Calculated properties

We ran r2SCAN on Ta6CN2 in P312 and found that its enthalpy of formation is -0.93 eV/atom. When TlPF6 in #166 is calculated with HSE06, the calculated Eg (direct) is 7.34 eV. We ran r2SCAN on Ba3Si4H2 in #136 and found that its D_calc is 3.83 g/cc, its E_compound − E_competing phases is 70 meV per atom and its cohesive energy (E_coh) is 3.72 eV/atom. We ran r2SCAN on Rb4Pb2Hf3O7 in #2 and found that its enthalpy of formation is -2.51 eV/atom. We ran r2SCAN on KLi4Eu2Sb4 in #71 and found that its shear modulus is 23.7 GPa and its Young's modulus is 56 GPa. When wurtzite MgSe in #186 is calculated with derived from G0W0 with the Wannier-Mott model (from r²SCAN), the calculated optical bandgap mismatch relative to a target of 4.4 eV is 0.11 eV. When Bi2CoFeO6 in P4mm is calculated with HSE06, the enthalpy of formation is -1.31 eV/atom. We ran r²SCANh on BaPb2WO6 in #146 and found that its calculated Eg is 3.46 eV.